First-principles data

complex of 3-fold coordinated N with an adjacent Ge atom in ZrO2 at a chemical potential offset Δμ(O) = −2 eV by our DFT code (r2SCAN, Freysoldt) => first-electron lattice relaxation energy E_rel 1.39 eV, optical trap depth of the first electron 1.93 eV, U value of the defect -0.0682 eV
four-coordinate vacancy in HfO2 at a relative chemical potential Δμ(O) of −2.6 eV by VASP (HSE06 single points, Freysoldt) => first-electron lattice relaxation energy E_rel 1.39 eV, optical trap depth of the first electron 3.81 eV, E_binding 0.000 eV
Cl (CN = 4) neighboring Ge (Y2O3 host, Δμ(O) = −4 eV) by VASP (PBEsol, Makov-Payne) => first-electron lattice relaxation energy E_rel 1.42 eV, optical trap depth of the first electron 3.02 eV, U value of the defect -0.570 eV